Formula; Space group; System; Method; Remark; Result
AlCuV; I4mm; neutral vanadium on the Al site, 27-atom cell, from the pure elements; HSE06; doubtful: it includes the strain energy of another functional's geometry; formation energy E_f 0.9 eV
ordered Ba₀.₂Ca₀.₈Te; C2/m; -; PET-OMAD-S (machine-learned potential); -; ΔEf -1.7 eV/atom